DFT results

Within DFT-PBEsol, Ru2CoAl3 (100) in Cmmm (film 6.2 angstroms in thickness) is found to have a mean nearest-neighbour distance of 2.506 Å, a vertical distance between the film's topmost and bottommost nuclei of 4.186 Å and a shortest interatomic distance of 2.444 Å.
Sc2TaNbO8 in P2 was studied in DFT-PBE (remark: doubtful: it includes the strain energy of another functional's geometry), where its formation energy per atom equals -3.13 eV atom⁻¹.
Within vdW-DF-cx, Ta3MoCo2 in Fmm2 is found to have a DOS near EF (about ±0.2 eV) of 0.878 states/eV per atom.
Within DFT-PBEsol, the (001) surface of monoclinic ZrO2 in P21/c (8.0 Å film) (remark: doubtful: it includes the strain energy of another functional's geometry) is found to have a surface energy σ of 1.43 J/m^2. As measured, ZrO2 (monoclinic, P21/c) has a mean surface energy of 1.9 J/m² (surface enthalpy, derived from calorimetric data).
A nanosheet of ZrSn3Se8 in P-3m1 (1-layer) was studied in PBE+D3(BJ) (remark: doubtful: the gap is so narrow that the bands may be inverted), where its me* equals 0.40 m_e.
Within DFT-r2SCAN, the (10-10) surface of Hf2ZrCN2 in P-3m1 (8.4 Å film) (remark: doubtful: it includes the strain energy of another functional's geometry) is found to have a surface energy σ of 2.94 J/m^2.
Within DFT-PBEsol, the (11-20) surface of ScInGaN3 in P3m1 (4.8 Å film) is found to have a mean nearest-neighbour distance of 2.068 Å, a vertical distance between the film's topmost and bottommost nuclei of 3.449 Å and a shortest interatomic distance of 1.935 Å.
Substitutional Nb on the vanadium site (Nb_V) in a sheet of vanadium(IV) selenide (biaxial strain ε∥ = +1.5%, Nb doping level 25%) was studied in DFT-PBE (remark: not the ground state; doubtful), where its WF equals 4.98 eV.
Within PET-OMAD-S+D3(BJ) (machine-learned potential), a nanosheet of WSTe in P-3m1 (2-layer) is found to have an energy of cleavage of 1.02 J/m^2.
Zr2CSn MAX phase (11-20) (film 5.1 angstroms in thickness) was studied in DFT-PBE, where its mean nearest-neighbour distance equals 2.401 Å, its vertical distance between the film's topmost and bottommost nuclei equals 3.216 Å and its shortest interatomic distance equals 2.161 Å.
Fe2CoPd in Pmma was studied in PET-OMat-S (machine-learned potential), where its K0 equals 166 GPa.
Within DFT-PBE, PtSi2C2Sn in Imm2 (remark: doubtful) is found to have a DOS near EF (about ±0.2 eV) of 0.147 states/eV per atom.